Simulation summary

formula; case; functional; remark; log10 of the uptake rate on Cu(111) over that on SiO2 (150 °C)
clean Cu(111) surface versus an a-SiO2 surface with 4.1 OH groups per nm²; "initial uptake of dichlorobis(cyclopentadienyl)hafnium after the inhibitor acetic acid (100 Pa; a layer with a one-molecule gap in each cell wherever it stays), 10 Pa precursor partial pressure"; transition-state theory on optB88-vdW//r2SCAN+rVV10 (no better than guessing on published processes); "r2SCAN+rVV10 missed its lab check on sticking probabilities; first steps on ideal surfaces, not a film's selectivity; one patch of a glass that a learned potential made; the reference surface relaxed to a lower form; the slab has a lower form; this approach missed its lab check on selectivity; uptake on Cu(111) may be too low; uptake on SiO2 may be too high"; -6.7